DFT results

Formula  Case  Theory  Remark  Transition level ε(0/-1) measured from the VBM [eV]  Transition level ε(0/-1) measured down from the CBM [eV]
rutile GeO$_2$  Fe$_{\mathrm{Ge}}$ defect, total magnetic moment 2 μB for q = 0 and 3 μB for q = -1, metastable configuration at q = -1  HISS  a lower electronic state was found; this method missed its lab check  1.95  3.08